DFT results

Calculations on diffusion of the Si vacancy along the coincidence interface of Si-terminated CoSi2(111) with Ti(0001) (7:12 lattice match, 10.9° rotation, strains of -2.2% and -2.2% in Ti) with RPBE (remark: the same calculation in r2SCAN missed its lab check; an idealized interface; metastable, as the host can rebuild around the defect; not relaxed in its magnetic state; the interface was relaxed in a higher electronic state) yield an E_seg relative to the same defect in bulk CoSi2 (negative = bound) of -0.49 eV.